Simulation summary

Cu3Si in Fm-3m by r2SCAN meta-GGA → abs. cross section per particle volume (small sphere in water, 400–700 nm) 13 μm²/μm³, abs. cross section per particle volume (small sphere in water, 700–1350 nm) 11 μm²/μm³
monoclinic K₃In₂I₅ in C2/m by HSE06 hybrid DFT → theoretical VBM–CBM gap 2.98 eV
tetragonal Pd₂PtSn in P4/mmm by r2SCAN meta-GGA → shortest Pd–Pd bond length 2.82 angstrom, dNN(Pt–Sn) 2.82 angstrom
monoclinic BaTiGe₂O₇ in C2 by r2SCAN meta-GGA → bulk-to-shear modulus ratio 1.94, longitudinal sound velocity 5.95 km s⁻¹, transverse wave speed cT 3.29 km s⁻¹, mean sound velocity vm 3.67 km s⁻¹, θD 460 K, minimum lattice thermal conductivity 1.2 W/(m K)
cubic MgS in F4̄3m by r2SCAN shifted to the HSE06 gap → n(0) 1.97, high-frequency dielectric constant 3.87, refractive index n (λ = 589 nm) 2.02, Abbe's number 25, absorption threshold for vertical transitions at α = 1 μm⁻¹ 4.54 eV, theoretical optical absorption onset relative to Eg 0.01 eV [measured: MgS (halite structure, Fm-3m): refractive index 2.27 (at 589 nm); MgS (rock-salt, Fm-3m): electronic permittivity 5.11]
Rb2LiAl3H12 in R-3m by HSE06 hybrid DFT → theoretical smallest direct band-gap energy Eg,dir 4.19 eV, theoretical band gap in the presence of spin-orbit coupling 4.19 eV
tetragonal Sc₂TiAlN in P4/mmm by r2SCAN meta-GGA → elastic tensor component C11 243 GPa, elastic tensor component C12 36.0 GPa, elastic tensor component C13 77.3 GPa, elastic tensor component C33 279 GPa, elastic tensor component C44 89.5 GPa, elastic tensor component C66 82.5 GPa
LiTlNbF6 in P-31c by r2SCAN meta-GGA → absolute local spin moment on Nb including SOC 0.49 Bohr magnetons, total spin magnetization with SOC 1.00 μB per formula unit
orthorhombic YZr₂P₃ in Immm by r2SCAN meta-GGA → principal component of the electric field gradient at the yttrium site -2.95 ×10²¹ V/m², ηQ(Y) 0.26, principal component of the electric field gradient at the zirconium site 1.66 ×10²¹ V/m², ηQ(Zr) 0.50, Zr quadrupolar coupling magnitude 7.09 MHz, highest zero-field quadrupole resonance frequency of the Zr nuclei 2.04 MHz
Y4RuAl12 in Im-3m by r2SCAN meta-GGA → abs. cross section per particle volume (small sphere in water, 400–700 nm) 13 μm²/μm³, abs. cross section per particle volume (small sphere in water, 700–1350 nm) 5.2 μm²/μm³
tetragonal YCu₂GaSi in I4mm by r2SCAN meta-GGA → mean atoms-in-molecules (AIM) basin volume for Y 15.4 Å3, mean atoms-in-molecules (AIM) basin volume for Cu 14.9 Å3, mean atoms-in-molecules (AIM) basin volume for Ga 17.7 Å3, mean atoms-in-molecules (AIM) basin volume for Si 18.1 Å3
orthorhombic YNiGe₃ in Cmmm by r2SCAN meta-GGA → average interband contribution to Im(ε) in the 800–2500 nm range 26
body-centered tetragonal ErRh₄B₄ by r2SCAN meta-GGA → principal component of the electric field gradient at the rhodium site -1.26 ×10²¹ V/m², ηQ(Rh) 0.81, principal component of the electric field gradient at the boron site -0.53 ×10²¹ V/m², ηQ(B) 0.42, B quadrupolar coupling magnitude 0.515 MHz, highest zero-field quadrupole resonance frequency of the B nuclei 0.265 MHz
tetragonal IrAuSn₄ in P4/mmm, 193Ir Mössbauer spectrum by r2SCAN meta-GGA → iridium isomer shift referenced to metallic iridium -0.52 mm/s
tetragonal La₃AgN₃ in P4/mmm by r2SCAN meta-GGA → silver 4d occupation number per atom 9.5, occupied Ag 4d band center relative to the Fermi level -5.80 eV, lanthanum 5d occupation number per atom 1.6, occupied La 5d band center relative to the Fermi level -2.66 eV, lanthanum 4f occupation number per atom 0.2, occupied La 4f band center relative to the Fermi level -2.39 eV
orthorhombic YVSb₃ in Pbcm by r2SCAN meta-GGA → dNN(V–Sb) 2.75 angstrom, shortest Sb–Sb bond length 3.01 angstrom, dNN(Y–Sb) 3.18 angstrom